crystal & case & method & remark & result \\
\hline
bare Mo(110) slab & O atom (bonded to H and C, and to 2 Mo of the surface) of intact adsorbed tBuOH, adsorbate coverage of 0.89 per nm² & RPBE ΔSCF on r2SCAN+rVV10 geometries & not checked against measurements & core-level O 1s binding-energy shift (relative to O bonded to H and C in gaseous tBuOH, after adding the adsorbate-free surface's work function) -0.41 eV \\
amorphous Al2O3 on amorphous InGa3Zn2O8 & O atom (bonded to 2 Al at 1.70 to 1.81 Å with an angle of 156°; 4.7 Å from the defect's centre; 3.7 Å into the amorphous Al2O3 from the other interface) at an O vacancy (charge 0; 5.2 Å into the amorphous Al2O3 from the interface) in a stack & PBEsol ΔSCF on HSE06 geometries & atoms' shifts narrowly missed their lab check; one small model of the interface & core-level shift (CLS) of O 1s from its mean binding energy inside the pristine (defect-free) amorphous Al2O3 -1.40 eV; initial-state term of the O 1s XPS chemical shift, measured from the mean peak position within the amorphous Al2O3 layer of the model without the defect -1.02 eV; final-state contribution to the O 1s core-level shift relative to the mean line inside defect-free amorphous Al2O3 -0.38 eV \\
amorphous Ga-Zn oxide (Ga:Zn = 1:1) & O atom (neighbours Ga at 1.82 Å (which has 4 O), Ga at 1.90 Å (3 O), Zn at 1.96 Å (4 O); 3.5 Å from the defect) at an O vacancy (charge 0; the missing O was bonded to 3 Ga; nearest metals Ga at 1.5 Å, Ga at 1.9 Å, Ga at 2.1 Å, Zn at 3.2 Å and Zn at 3.6 Å) & HSE06 ΔSCF on r2SCAN geometries & not checked against measurements; a learned potential made the glass; includes a lasting rearrangement of the glass & O 1s core-level shift (CLS) from the mean O binding energy in the pristine film -0.24 eV \\
monoclinic zirconium oxide & F_{i}-Ga_{Zr}, charge 0, on the O site with 3 Zr at 2.05 to 2.16 Å, atom: O with 1 Ga at 2.00 Å and 3 Zr at 2.23 to 2.36 Å, 2.0 Å from the defect & HSE06 ΔSCF on r2SCAN geometries & such values missed their lab check & oxygen 1s core-electron binding energy minus its value at the same site in the defect-free lattice 0.09 eV; O 1s core-level shift with respect to the site-averaged pristine bulk value 0.34 eV \\
hydroxylated monoclinic HfO2(-111), with 2.3 terminal OH, 2.3 bridging OH and 2.3 H2O per nm² & O atom (bonded to 2 H, and to Hf of the surface; donating an H bond to O) of intact adsorbed H2O, coverage 0.76 per nm² & HSE06 ΔSCF on r2SCAN+rVV10 geometries & not checked against measurements & O 1s XPS peak shift in binding energy, referenced to O with 2 bonded H neighbours in H2O vapour -1.75 eV \\
amorphous Ga-Zn oxide (Ga:Zn = 5:1) & O atom (neighbours Ga at 1.89 Å (which has 5 O), Ga at 2.00 Å (5 O), Zn at 2.06 Å (5 O), Ga at 2.07 Å (5 O); 3.49 Å from the defect) at interstitial H (charge -1; as H on metal; nearest metals Ga at 1.6 Å, Ga at 2.7 Å, Ga at 3.2 Å, Ga at 3.2 Å and Zn at 3.4 Å) & r2SCAN ΔSCF & not checked against measurements; a learned potential made the glass; usually not the lowest form at this charge; includes a lasting rearrangement of the glass; without the cell's charged background, about 0.2 eV higher per unit of positive charge & O 1s core-level shift (CLS) from the mean O binding energy in the pristine film -0.73 eV \\
trimethylsilylated α-cristobalite SiO2(101) (2.4 OSiMe3/nm², 2.4 OH/nm²) & O atom (in C5H5F3O2; bonded to H and C; donating an H bond to O) of reacted trifluoroacetylacetone (enol) (turned into C6H8F3O2 (with CH3 from the slab, on Si)), adsorbate coverage of 0.61 per nm² & r2SCAN ΔSCF on r2SCAN+rVV10 geometries & not checked against measurements; one of several forms of this termination; other products may be lower & core-level O 1s binding-energy shift (relative to O bonded to H and C in gaseous Htfac) -1.44 eV; initial-state part of the O 1s shift (relative to O bonded to H and C in gaseous Htfac) -0.99 eV; final-state (screening) part of the O 1s shift (relative to O bonded to H and C in gaseous Htfac) -0.45 eV \\
amorphous InGaZnO_x (In/Ga/Zn molar ratio 1/4/1) & O atom (neighbours Ga at 1.82 Å (which has 4 O), Ga at 1.88 Å (5 O), Zn at 2.06 Å (5 O)), quenched, defect-free, sample ID 8 & HSE06 ΔSCF on r2SCAN geometries & not checked against measurements; a learned potential made the glass & O 1s core-level shift (CLS) from the mean O binding energy in the pristine film -0.24 eV \\
amorphous In-Ga oxide (In:Ga = 1:5) & O atom (of a hydroxyl; neighbours Ga at 1.86 Å (which has 4 O), In at 2.11 Å (6 O); H at 1.001 Å; 1.0 Å from the defect) at interstitial H (charge -1; as a hydroxyl; nearest metals Ga at 2.2 Å, Ga at 2.3 Å, In at 2.7 Å, Ga at 3.3 Å and Ga at 3.6 Å) & HSE06 ΔSCF on r2SCAN geometries & a learned potential made the glass; the structure isn't a minimum in HSE06; it may ionize in a larger cell; metals trap two of the electrons, and in HSE06 such forms are almost never as stable as charge +1; without the cell's charged background, about 0.2 eV higher per unit of positive charge & O 1s core-level shift (CLS) from the mean O binding energy in the pristine film 0.39 eV \\
amorphous Al2O3 capped with amorphous ZrO2 & O atom (bonded to 2 Zr at 1.98 to 2.03 Å with an angle of 139°; 5.3 Å from the defect's centre; 5.2 Å into the amorphous ZrO2 from the other interface) at an O vacancy (charge +1; spin moment 1 μB; 1.8 Å into the amorphous ZrO2 from the interface) in a stack & r2SCAN ΔSCF on HSE06 geometries & atoms' shifts narrowly missed their lab check; one small model of the interface; the mean of any spin-split line & core-level shift (CLS) of O 1s from its mean binding energy inside the pristine (defect-free) amorphous ZrO2 -0.16 eV \\
nitrided SiO2 on the (0001) and (000-1) faces of 4H-SiC & O atom (bonded to 1 C at 1.43 Å and 1 Si at 1.62 Å with an angle of 137°; 2.6 Å from the defect's centre; 0.6 Å into the amorphous SiO2 from the interface at the C face (000-1) of 4H-SiC) at interstitial H (charge +1; 0.1 Å into the amorphous SiO2 from the interface at the C face (000-1) of 4H-SiC) in a stack & r2SCAN ΔSCF on HSE06 geometries & atoms' shifts narrowly missed their lab check; one small model of the interface & core-level shift (CLS) of O 1s from its mean binding energy inside the pristine (defect-free) amorphous SiO2 0.24 eV \\
amorphous HfO2 on amorphous In2O3 & O atom (bonded to 1 H at 1.01 Å and 3 In at 2.18 to 2.28 Å; bonded to the added H; 3.8 Å into the amorphous In2O3 from the interface) at an In vacancy with added 3 H (charge 0; 3.4 Å into the amorphous In2O3 from the interface) in a stack & PBEsol ΔSCF on HSE06 geometries & atoms' shifts narrowly missed their lab check; one small model of the interface; includes a wider rearrangement of the stack & core-level shift (CLS) of O 1s from its mean binding energy inside the pristine (defect-free) amorphous In2O3 0.93 eV; initial-state term of the O 1s XPS chemical shift, measured from the mean peak position within the amorphous In2O3 layer of the model without the defect 0.31 eV; final-state contribution to the O 1s core-level shift relative to the mean line inside defect-free amorphous In2O3 0.62 eV \\
bare (111) slab of bixbyite-phase Y2O3 & O atom (in CHO2; bonded to C, and to Y of the surface) of reacted HCOOH (split into CHO2 (on Y) and H (on O)), adsorbate coverage of 0.52 per nm² & r2SCAN ΔSCF on r2SCAN+rVV10 geometries & not checked against measurements; other products may be lower; less sure, as electrons probably drifted into a level that the hole pulls down & O 1s core-electron binding energy shift (ΔCEBE) relative to O bound to C in an isolated HCOOH molecule -1.77 eV; final-state contribution to the O 1s core-level shift relative to O bonded to C in gas-phase HCOOH -1.80 eV \\
amorphous Ga-Zn oxide (Ga:Zn = 2:1) & O atom (neighbours Ga at 1.85 Å (which has 4 O), Ga at 1.87 Å (4 O), Ga at 1.97 Å (5 O)) (the lower in initial-state shift of 2 such), defect-free, quenched sample 3 & LAK ΔSCF on r2SCAN geometries & not checked against measurements; a learned potential made the glass & O 1s core-level shift (CLS) from the mean O binding energy in the pristine film 0.28 eV \\
amorphous Ga-Zn mixed oxide with a molar Ga-to-Zn ratio of 1:2 & O atom (neighbours Ga at 1.84 Å (which has 4 O), Zn at 1.89 Å (4 O), Ga at 1.90 Å (4 O); 2.04 Å from the defect) at an O vacancy (charge +2; the missing O was bonded to 1 Ga and 2 Zn; nearest metals Zn at 1.9 Å, Ga at 2.2 Å, Zn at 2.6 Å, Ga at 3.2 Å and Ga at 3.9 Å) & HSE06 ΔSCF on r2SCAN geometries & not checked against measurements; a learned potential made the glass; includes a lasting rearrangement of the glass; without the cell's charged background, about 0.2 eV higher per unit of positive charge & O 1s core-level shift (CLS) from the mean O binding energy in the pristine film 1.25 eV \\
amorphous In-Zn mixed oxide with a molar In-to-Zn ratio of 1:3 & O atom (of those within 4 Å) whose 1s level changes most at an O vacancy (charge 0) & HSE06 ΔSCF on r2SCAN geometries & not checked against measurements; a learned potential made the glass; most sites may ionize in a larger cell; some sites aren't minima in HSE06; some sites include a lasting rearrangement of the glass & site-averaged oxygen 1s core-electron binding energy shift (ΔCEBE) for the 11 sites bonded to 1 indium and 3 zinc atoms, relative to the oxygen mean in the defect-free film 0.07 eV; avg. ΔBE(O 1s) (7 sites bonded to 4 Zn, vs. mean O BE of the defect-free film) 0.03 eV \\